First-principles data

[r2SCAN+rVV10] otherwise H-covered 4H-SiC(000-1) with bilayer steps, reaction B(CH3)3(g) → B(CH3)2* + CH3* (dissociative adsorption; B(CH3)2 goes to the C atom and CH3 to the Si atom) at an atom of a step's edge and the lower terrace's nearest (bare Si and bare C), 2.62 nm² cell: B-C bond length of the newly formed bond in the product = 1.62 Å, C-Si bond length of the newly formed bond in the product = 1.87 Å